Computed values

Task: estimate the DD-PBE0 on HSE06 geometries result for manganese on the gallium site (Mn_Ga) in gallium(III) phosphide (GaP) (charge 0, spin 2, about C3v symmetry, nucleus: P with 4 Ga at 2.36 Å, 5.98 Å from the atom with the most spin, mean of 3 alike) (remark: the isotropic part lacks core polarization).
Answer: ³¹P Fermi contact hyperfine constant 1.75 MHz and ³¹P dipolar HFC A_dip (A∥ = A_iso + 2A_dip) -2.08 MHz

Q: What does PBEsol on HSE06 geometries give for indium on the phosphorus site (In_P) in indium(III) phosphide (InP) (charge +3, spin 1/2, about Cs symmetry, nucleus: P with 4 In at 2.49 to 2.57 Å, 4.51 Å from the atom with the most spin, mean of 2 alike) (remark: this charge is never the stable one; the isotropic part lacks core polarization; in a test radical the isotropic part was over 25% off the all-electron value)?
A: The ³¹P Fermi contact hyperfine constant is 32.9 MHz and the ³¹P dipolar HFC A_dip (A∥ = A_iso + 2A_dip) is 17.3 MHz.